{"compound": "AlMe2(OiPr) adsorbed on fluorinated α-Al2O3(0001), with 15.3 bridging F per nm²", "system": "molecular adsorption, coverage 0.73 nm⁻²", "method": "HSE06-D3//r²SCAN+rVV10", "remark": "not checked against measurements; counts from the monomer, though the vapour can be largely dimers", "E_ad (negative values indicate attraction to the surface) [eV]": -0.62}
{"compound": "SiMe3(OEt) adsorbed on amorphous SiO2 with 4.1 OH per nm²", "system": "molecular adsorption, coverage 0.69 nm⁻²", "method": "RPBE-D3//r²SCAN+rVV10", "remark": "the same calculation in r2SCAN+rVV10 missed its lab check; one small patch, and a learned potential made the glass; the surface is metastable, as it has a lower form", "E_ad (negative values indicate attraction to the surface) [eV]": -1.02}
{"compound": "WCl6 on an a-HfO2 surface with an OH density of 6.7 nm⁻²", "system": "molecular adsorption, coverage 0.84 nm⁻²", "method": "ωB97M-V//r²SCAN+rVV10", "remark": "not checked against measurements; one small patch, and a learned potential made the glass; at best metastable, as a reacted form is lower in r2SCAN+rVV10; a bond of the surface opens", "E_ad (negative values indicate attraction to the surface) [eV]": -1.75}
{"compound": "N2O on the fully Si–H terminated Si(111) surface", "system": "molecular adsorption, coverage 0.87 nm⁻²", "method": "rev-vdW-DF2//r²SCAN+rVV10", "remark": "not checked against measurements; at best metastable, as a reacted form is lower in r2SCAN+rVV10", "E_ad (negative values indicate attraction to the surface) [eV]": -0.13}
{"compound": "N2 on Ru(0001) with preadsorbed ethylbenzene (1.3 molecules/nm²)", "system": "1.59 nm² cell, PhEt: ethylbenzene", "method": "RPBE//rev-vdW-DF2", "remark": "the same calculation in rev-vdW-DF2 missed its lab check on clean surfaces", "adsorption energy, with more negative values meaning stronger binding [eV]": -0.25}